Calculated properties

DFT (PBEsol) run on PbSn (Pmma, orthorhombic), (1 0 0) surface plane, 11.9-Å-thick slab finished: density of states within about 0.2 eV of the Fermi level = 0.428 states/eV per atom
DFT-LDA run on AlAsGa₄P₂Sb₂ (Cm, monoclinic) finished: mean electron effective mass = 0.21 m_e
PET-OMat-S (machine-learned potential) run on Cl₄Na₂Ni (Pbam, orthorhombic) finished: volume = 22 Å³/atom
HSE06 hybrid DFT run on Nb₄Se₈V (P6₃/mmc, hexagonal) finished: largest spin moment on one atom = 1.944 μB
optB86b-vdW run on 3R-MoSe₂ (R3m, rhombohedral), 2D sheet, 4-layer (remark: doubtful) finished: ionization energy = 4.9 eV
DFT-LDA run on Mo2CoNi (Pmmm), (110) surface, 6.5 Å film finished: surface energy = 3.1 J/m2
PBE+D3(BJ) run on SSeW (R3m, rhombohedral), 2D sheet, 1 ML finished: cleavage energy = 0.6 J/m2
MACE-MPA-0 (machine-learned potential) run on GeO₃Pt (Cc, monoclinic) finished: shear modulus (Hill average) = 36.68 GPa, Young's modulus (Hill average) = 96.34 GPa, Poisson's ratio (Hill average) = 0.313, longitudinal speed of sound in a polycrystal = 4.012 km/s, transverse speed of sound in a polycrystal = 2.092 km/s, elastic Debye temperature = 300.2 K
DFT (PBEsol) run on C₄Hf₂WZr (C2/m, monoclinic) finished: formation energy = -0.7 eV/atom
r2SCAN+rVV10 run on bcc In, (1 1 1) surface plane, 9.9-Å-thick slab (remark: doubtful) finished: density of states within about 0.2 eV of the Fermi level = 0.377 states/eV per atom
DFT (PBEsol) run on Cd₂IP (P3m1, trigonal), (112̄0) surface plane, 4.3-Å-thick slab finished: electron affinity = 3.4 eV
DFT-LDA run on MoRu (P-6m2), (11-20) surface, 4.1 Å film (remark: doubtful: it includes the strain energy of another functional's geometry) finished: surface energy = 3.1 J/m2
HSE06@PBE run on In4Te2SeS (Pm), sheet, 1 layer finished: calculated smallest direct gap = 1.598 eV
r2SCAN+rVV10 run on PdRu3 (Pm-3m), (111) surface, 8.7 Å film finished: density of states within about 0.2 eV of the Fermi level = 1.471 states/eV per atom
DFT (PBEsol) run on CaF2-type CoSi₂, (1 1 0) surface plane, 9.4-Å-thick slab finished: mean distance to the nearest neighbour = 2.285 Å, distance between the film's outermost nuclei = 7.516 Å, shortest distance between two atoms = 2.280 Å
DFT (PBEsol) run on In₂O₃ (C2/c, monoclinic), (0 0 1) surface plane, 10.6-Å-thick slab finished: electron affinity = 5.0 eV; vs lab value: In2O3 (Ia-3): electron affinity = 4.45 eV